GGA-PBEsol predicts that Li$_{3}$Ag$_{2}$Cu (Amm2, No. 38) ((001)-plane biaxial strain: -3%, cell clamped out of plane) has a D(E) averaged from about 0.2 eV below to about 0.2 eV above E$_{F}$ of 0.321 states/eV per atom, an energy difference ΔE with respect to the unstrained lattice of 11.30 meV/atom and a mean in-plane normal stress in the tension-positive convention of -4.361 GPa.

MS-PBEl gives ScRuZn5 (P4/mmm) (+2.4% biaxial strain in the (001) plane) a D(E) averaged from about 0.2 eV below to about 0.2 eV above E$_{F}$ of 0.600 states/eV per atom.

HSEsol gives MgScPt$_{2}$Ga$_{2}$ (P$\bar{3}$m1, No. 164) a D(E) averaged from about 0.2 eV below to about 0.2 eV above E$_{F}$ of 0.338 states/eV per atom.

HSE06 hybrid DFT gives ZrNbRu$_{2}$Co$_{2}$ (Imm2, No. 44) (at the lattice parameters of TiNbRu$_{2}$Co$_{2}$) a D(E) averaged from about 0.2 eV below to about 0.2 eV above E$_{F}$ of 0.800 states/eV per atom.

vdW-DF2 gives Ag2CuIn4 (C2/m) (at 1 GPa) a D(E) averaged from about 0.2 eV below to about 0.2 eV above E$_{F}$ of 0.378 states/eV per atom.

PBEsol+D3 gives CdBi2 (P-3m1) a D(E) averaged from about 0.2 eV below to about 0.2 eV above E$_{F}$ of 0.465 states/eV per atom and a ⟨v$_{F}$⟩ of 7.517 10⁵ m/s.

r2SCAN+rVV10 predicts that Mo5Ni2 (C2/m) (at 9 GPa) has a D(E) averaged from about 0.2 eV below to about 0.2 eV above E$_{F}$ of 0.755 states/eV per atom.

LDA+SOC predicts that VSSe (P6$_{3}$mc, No. 186) (remark: not the ground state; doubtful) has a D(E) averaged from about 0.2 eV below to about 0.2 eV above E$_{F}$ of 0.843 states/eV per atom.

rev-vdW-DF2 predicts that ordered Zr$_{0.5}$Ti$_{0.5}$Se$_{1.5}$Te$_{0.5}$ (Cm, No. 8) (under biaxial strain of -2% in the (100) plane) has a D(E) averaged from about 0.2 eV below to about 0.2 eV above E$_{F}$ of 0.282 states/eV per atom, an energy difference ΔE with respect to the unstrained lattice of 7.343 meV/atom and a mean in-plane normal stress in the tension-positive convention of -2.327 GPa.

DFT-LDA predicts that Mo$_{2}$Si (P$\bar{6}$2m, No. 189) has a D(E) averaged from about 0.2 eV below to about 0.2 eV above E$_{F}$ of 0.653 states/eV per atom.

OFR2 gives Mn$_{2}$OsSi (F$\bar{4}$3m, No. 216) (at the lattice parameters of Mn$_{2}$FeSi) a D(E) averaged from about 0.2 eV below to about 0.2 eV above E$_{F}$ of 0.253 states/eV per atom, a ⟨v$_{F}$⟩ of 2.475 10⁵ m/s, an electron spin polarization in an energy window around E$_{F}$ of 49.81 % and a maximum atom-resolved spin moment of 2.106 μ_B.

GGA-PBEsol gives Mo5Al2C3 (R-3m) (on the lattice of Cr5Al2C3) a D(E) averaged from about 0.2 eV below to about 0.2 eV above E$_{F}$ of 0.567 states/eV per atom.

r2SCAN meta-GGA predicts that Ag (Im-3m) (at 2 GPa) has a D(E) averaged from about 0.2 eV below to about 0.2 eV above E$_{F}$ of 0.268 states/eV per atom, a ⟨v$_{F}$⟩ of 14.46 10⁵ m/s, an elastic tensor component C$_{11}$ of 105.9 GPa, an elastic tensor component C$_{12}$ of 115.2 GPa and an elastic tensor component C$_{44}$ of 64.49 GPa.

HSE03 predicts that NiCuIr (Imma, No. 74) (pressurized to 4.5 GPa) has a D(E) averaged from about 0.2 eV below to about 0.2 eV above E$_{F}$ of 0.408 states/eV per atom, an electron spin polarization in an energy window around E$_{F}$ of -42.11 % and a maximum atom-resolved spin moment of 0.958 μ_B.

GGA-PBEsol gives ordered In$_{1.5}$Al$_{0.5}$NP (Cm, No. 8) a D(E) averaged from about 0.2 eV below to about 0.2 eV above E$_{F}$ of 0.095 states/eV per atom.

DFT-LDA gives B19 WIr (Pmma) a D(E) averaged from about 0.2 eV below to about 0.2 eV above E$_{F}$ of 0.623 states/eV per atom and a ⟨v$_{F}$⟩ of 5.497 10⁵ m/s.